DFT results

At the derived from AMSET without the carriers' screening of phonons (r²SCAN's bands fitted to HSE06's, with spin-orbit coupling), and from the phonons' Boltzmann equation (r²SCAN) level, chalcopyrite silver indium ditelluride (temperature: 300) shows a peak p-type ZT at 600 K with the lattice thermal conductivity scaled from 300 K of 0.76.